Computed values

At the binary-encounter-Bethe (BEB) theory on Hartree-Fock orbitals with an ωB97M-V threshold level, gaseous ZrBr (name: zirconium monobromide) (remark: not checked against measurements; a ground state's spin is unsure) shows a total electron-impact ionization cross section at 8 eV of 0.822 Å², a total electron-impact ionization cross section at 10 eV of 2.02 Å², a total electron-impact ionization cross section at 12 eV of 3.31 Å², a total electron-impact ionization cross section at 15 eV of 5.53 Å², a total electron-impact ionization cross section at 20 eV of 8.06 Å² and a total electron-impact ionization cross section at 30 eV of 10.4 Å².
At the binary-encounter-Bethe (BEB) theory on G0W0 levels//ωB97X-D3(BJ) level, gaseous BiS (name: bismuth monosulfide) (remark: not checked against measurements) shows a total electron-impact ionization cross section at 8 eV of 0.124 Å², a total electron-impact ionization cross section at 10 eV of 0.662 Å², a total electron-impact ionization cross section at 12 eV of 2.06 Å², a total electron-impact ionization cross section at 15 eV of 4.02 Å², a total electron-impact ionization cross section at 20 eV of 6.35 Å² and a total electron-impact ionization cross section at 30 eV of 8.88 Å².
At the binary-encounter-Bethe (BEB) theory on G0W0 levels//ωB97X-D3(BJ) level, gaseous WBr2 (name: tungsten dibromide) (remark: not checked against measurements) shows a total electron-impact ionization cross section at 8 eV of 0.00229 Å², a total electron-impact ionization cross section at 10 eV of 0.374 Å², a total electron-impact ionization cross section at 12 eV of 1.39 Å², a total electron-impact ionization cross section at 15 eV of 4.22 Å², a total electron-impact ionization cross section at 20 eV of 7.97 Å² and a total electron-impact ionization cross section at 30 eV of 12.2 Å².
At the binary-encounter-Bethe (BEB) theory on Hartree-Fock orbitals with an ωB97M-V threshold level, gaseous Sc(NH2) (name: amidoscandium) (remark: not checked against measurements; its ionization threshold is unsure) shows a total electron-impact ionization cross section at 8 eV of 1.34 Å², a total electron-impact ionization cross section at 10 eV of 2.51 Å², a total electron-impact ionization cross section at 12 eV of 3.52 Å², a total electron-impact ionization cross section at 15 eV of 4.73 Å² and a total electron-impact ionization cross section at 20 eV of 6.24 Å².
At the binary-encounter-Bethe (BEB) theory on G0W0 levels//ωB97X-D3(BJ) level, gaseous Nb(NtBu)(OH) (name: (tert-butylimido)(hydroxo)niobium) (remark: not checked against measurements; a ground state's spin is unsure) shows a total electron-impact ionization cross section at 8 eV of 0.382 Å², a total electron-impact ionization cross section at 10 eV of 1.23 Å², a total electron-impact ionization cross section at 12 eV of 2.35 Å², a total electron-impact ionization cross section at 15 eV of 5.07 Å², a total electron-impact ionization cross section at 20 eV of 10.1 Å² and a total electron-impact ionization cross section at 30 eV of 16.6 Å².
At the binary-encounter-Bethe (BEB) theory on G0W0 levels//ωB97X-D3(BJ) level, gaseous MoCp2F2 (name: bis(cyclopentadienyl)difluoromolybdenum) (remark: not checked against measurements) shows a total electron-impact ionization cross section at 8 eV of 0.292 Å², a total electron-impact ionization cross section at 10 eV of 0.914 Å², a total electron-impact ionization cross section at 12 eV of 2.20 Å², a total electron-impact ionization cross section at 15 eV of 5.30 Å², a total electron-impact ionization cross section at 20 eV of 11.8 Å² and a total electron-impact ionization cross section at 30 eV of 21.4 Å².
At the binary-encounter-Bethe (BEB) theory on G0W0 levels//ωB97X-D3(BJ) level, gaseous TaO (name: tantalum monoxide) (remark: not checked against measurements) shows a total electron-impact ionization cross section at 8 eV of 0.0506 Å², a total electron-impact ionization cross section at 10 eV of 0.851 Å², a total electron-impact ionization cross section at 12 eV of 1.65 Å², a total electron-impact ionization cross section at 15 eV of 2.92 Å², a total electron-impact ionization cross section at 20 eV of 4.61 Å² and a total electron-impact ionization cross section at 30 eV of 6.37 Å².
According to binary-encounter-Bethe (BEB) theory on G0W0 levels//ωB97X-D3(BJ), gaseous Cu(acac)(OH2) (name: (acetylacetonato)(aqua)copper) (remark: not checked against measurements) has a total electron-impact ionization cross section at 8 eV of 0.0390 Å², a total electron-impact ionization cross section at 10 eV of 0.600 Å², a total electron-impact ionization cross section at 12 eV of 1.47 Å², a total electron-impact ionization cross section at 15 eV of 3.38 Å², a total electron-impact ionization cross section at 20 eV of 7.80 Å² and a total electron-impact ionization cross section at 30 eV of 14.6 Å².
According to binary-encounter-Bethe (BEB) theory on G0W0 levels//ωB97X-D3(BJ), gaseous AlMe(AsH3) (name: (arsine)(methyl)aluminium) (remark: not checked against measurements) has a total electron-impact ionization cross section at 8 eV of 0.284 Å², a total electron-impact ionization cross section at 10 eV of 1.16 Å², a total electron-impact ionization cross section at 12 eV of 2.17 Å², a total electron-impact ionization cross section at 15 eV of 4.18 Å², a total electron-impact ionization cross section at 20 eV of 7.47 Å² and a total electron-impact ionization cross section at 30 eV of 11.2 Å².
According to binary-encounter-Bethe (BEB) theory on G0W0 levels//ωB97X-D3(BJ), gaseous W(CO)4(OH2) (name: aquatetracarbonyltungsten) (remark: not checked against measurements) has a total electron-impact ionization cross section at 8 eV of 0.295 Å², a total electron-impact ionization cross section at 10 eV of 1.58 Å², a total electron-impact ionization cross section at 12 eV of 2.74 Å², a total electron-impact ionization cross section at 15 eV of 4.39 Å², a total electron-impact ionization cross section at 20 eV of 8.61 Å² and a total electron-impact ionization cross section at 30 eV of 15.0 Å².
According to binary-encounter-Bethe (BEB) theory on G0W0 levels//ωB97X-D3(BJ), gaseous SiF (name: fluorosilylidyne radical) (remark: not checked against measurements) has a total electron-impact ionization cross section at 8 eV of 0.0854 Å², a total electron-impact ionization cross section at 10 eV of 0.452 Å², a total electron-impact ionization cross section at 12 eV of 0.765 Å², a total electron-impact ionization cross section at 15 eV of 1.32 Å², a total electron-impact ionization cross section at 20 eV of 2.27 Å² and a total electron-impact ionization cross section at 30 eV of 3.57 Å².
At the binary-encounter-Bethe (BEB) theory on Hartree-Fock orbitals with an ωB97M-V threshold level, gaseous Pt(OH)(Me-amd) (name: (N,N'-dimethylacetamidinato)(hydroxo)platinum) (remark: not checked against measurements) shows a total electron-impact ionization cross section at 8 eV of 0.0394 Å², a total electron-impact ionization cross section at 10 eV of 0.454 Å², a total electron-impact ionization cross section at 12 eV of 1.26 Å², a total electron-impact ionization cross section at 15 eV of 3.09 Å², a total electron-impact ionization cross section at 20 eV of 7.23 Å² and a total electron-impact ionization cross section at 30 eV of 13.9 Å².